Q: What does PBEsol ΔSCF on r2SCAN+rVV10 geometries give for a C atom (in a molecule with no bond to the surface; bonded to H and 2 C; one of 5 alike) of intact adsorbed SiPh(OMe)3 on amorphous SiO2 with a surface OH density of 4.1 nm⁻² (adsorbed at a surface density of 0.69 × 10¹⁴ per cm²) (remark: not checked against measurements; one small patch, and a learned potential made the glass; the surface is metastable, as it has a lower form)?
A: The core-level C 1s binding-energy shift (relative to C bonded to H and 2 C in gaseous SiPh(OMe)3, a mean over 5 such atoms) is -0.58 eV.